Computed values

With LAK on r2SCAN geometries, we obtain for a Zn atom (with a share of the trapped electrons; neighbours O at 1.92 and 1.95 Å; nearest metal In at 2.53 Å; 2.09 Å from the defect) at an O vacancy (charge 0; the missing O was bonded to 2 In and 1 Zn; nearest metals In at 1.8 Å, Zn at 2.1 Å, In at 2.5 Å, Ga at 3.1 Å and Ga at 3.6 Å) in low-density a-InGaZnO4 (ρ = 5.24 g/cm³) (remark: such values missed their lab check; a learned potential made the glass) a ⁶⁷Zn NMR quadrupolar coupling parameter C_Q of 47.7 MHz and an asymmetry parameter of the nuclear quadrupole interaction of 0.23.
Calculations on a Zn atom (bonded to 4 O; 3.31 Å from the defect) at interstitial H (charge -1; as H on metal; nearest metals Zn at 1.7 Å, Zn at 1.7 Å, Zn at 2.9 Å, In at 2.9 Å and Zn at 3.1 Å) in amorphous oxide of In and Zn in the atomic ratio 1:3 with r²SCAN (remark: such values missed their lab check; a learned potential made the glass; usually not the lowest form at this charge) yield a ⁶⁷Zn NMR quadrupolar coupling parameter C_Q of 18.8 MHz and an asymmetry parameter of the nuclear quadrupole interaction of 0.77.